DFT results

DFT-HSE06 run on orthorhombic bismuth indium telluride BiInTe in Pnma finished: computed direct gap Eg^dir = 1.07 eV, density = 6.94 g/cm^3, decomposition energy ΔEd (compound minus competing phases) = -3 meV/atom
r2SCANh run on trigonal Pb3Zn3WO6(PO4)2 in P321 finished: computed direct gap Eg^dir = 4.43 eV, computed SOC-corrected band gap = 4.24 eV, density = 6.79 g/cm^3, decomposition energy ΔEd (compound minus competing phases) = -4 meV/atom